Calculated properties

compound	theory	remark	result
TaN contact on CdTe(001)	r²SCAN with HSE06 band edges	this method failed a lab check: a barrier's change between two contacts on one III–V crystal; this method failed a lab check: a barrier's change between two nitrides or other such compounds on Si or Ge	n-type barrier height 0.41 eV; p-type barrier height 0.83 eV
Cmce BaB2Se6(001)/Fd-3m La2Zr2O7(110) heterojunction	r²SCAN+rVV10 with HSE06 band edges	-	hole barrier from the film into the substrate 1.69 eV; electron barrier from the substrate into the film -1.26 eV
Fm-3m Pd(110) with a P31c Si3N4(10-10) overlayer	r²SCAN+rVV10	an idealized interface; this method failed its lab check	inverse interface capacitance (electronic and ionic response) -2.1 m²/F; added EOT (electronic + ionic response) -0.7 Å
RhTl on amorphous HfSiO4	r2SCAN	a learned potential made the glass	Φm of the separated electrode 3.682 eV; unrelaxed W_sep 0.266 J/m²
a-Zr0.7La0.3O1.13N0.48 gate dielectric on single-layer MoS2	r2SCAN	a learned potential made the glass; this method failed its lab check	density of the dielectric 5.492 g/cm^3; optical permittivity of the dielectric 5.115
P-3m1 Ge2Sb2Te5(0001) with a R-3m PdCoO2(0001) overlayer	r²SCAN+rVV10	this method failed a lab check: work of separation	work per unit area to separate the interface into two free surfaces 2.49 J/m²
F-43m SiC(110) with a P2_1/m ZrS3(001) overlayer	r²SCAN+rVV10	-	work per unit area to separate the interface into two free surfaces 0.79 J/m²; shortest interfacial contact distance 1.85 Å; potential step due to the interface dipole 0.03 eV
Cmcm ScSi(001) with a Cmc2_1 MoP2(010) overlayer	r²SCAN+rVV10	-	work per unit area to separate the interface into two free surfaces 1.78 J/m²; shortest interfacial contact distance 2.21 Å; ΔΦ (film relative to the substrate) 1.19 eV